Mg2NiAg (space group No. 123)
functional: DFT (PBEsol)
frequency of the lowest Γ-point optical mode (negative values denote imaginary frequencies): 113.1 cm⁻¹

SrCaNCl (space group No. 160), (11-20) surface, d_slab = 11.2 Å
functional: SCAN+rVV10
ionisation energy: 2.87 eV

RhCo (space group No. 141), (110) surface, d_slab = 9.0 Å
functional: r2SCAN+rVV10
magnetic moment: 1.52 Bohr magnetons per atom

Fe2AlSi (space group P4/mmm), (110) surface, 7.9 Å film
functional: DFT (PBEsol)
WF: 4.92 eV

Y3In3Ga2N8 (space group No. 6)
functional: DFT (r2SCAN)
length of lattice vector a: 6.120 Å
b-axis lattice constant: 3.569 Å
length of lattice vector c: 11.37 Å

Sc2Ga3AlN6 (space group No. 65), (010) surface, d_slab = 6.4 Å
functional: hybrid DFT (HSE06)
theoretical lowest direct bandgap: 1.143 eV

YCuSi (space group No. 194), lanthanum dopant on an yttrium site (La_Y), site fraction 1/8
functional: DFT (r2SCAN)
length of lattice vector a: 4.111 Å
length of lattice vector c: 7.781 Å
average nearest-neighbor distance at the 12-coordinate dopant site: 3.117 Å
change in average atomic volume: 1.959 %

Sc2TaRh9 (space group No. 123), neutral rhodium vacancy defect (Vac_Rh) (site 1 of 4), 48-atom simulation cell, with respect to the elemental phases
functional: DFT (r2SCAN)
formation energy E_f: 2.51 eV

Pb5SnS6 (space group No. 12), (010) surface, d_slab = 18.7 Å
functional: hybrid DFT (HSE06)
theoretical lowest direct bandgap: 0.395 eV

ordered Cd0.5Zn0.5S (space group No. 26), (110) surface, d_slab = 6.8 Å
functional: HISS
theoretical electronic band gap: 3.41 eV

Nb4Ru5Zn (space group No. 123), (110) surface, d_slab = 4.4 Å
functional: hybrid DFT (HSE06)
remark: doubtful: it includes the strain energy of another functional's geometry
E_surf: 2.19 J/m2

MgNiO3 (space group R-3)
functional: PET-OMAD-S (machine-learned potential)
B0: 173 GPa

LaRhSiN (space group P4/nmm), (100) surface, 7.9 Å film
functional: DFT (PBEsol)
WF: 3.30 eV

Nb3V3GeSi2 (space group No. 189)
functional: optPBE-vdW
remark: doubtful: it includes the strain energy of another functional's geometry
E_f: -0.45 eV/atom

PtPS (space group No. 198)
functional: hybrid DFT (HSE06)
theoretical electronic band gap: 0.00 eV

BaAg4As2 (space group No. 136), (001) surface, d_slab = 8.6 Å
functional: DFT (r2SCAN)
remark: doubtful
WF: 4.00 eV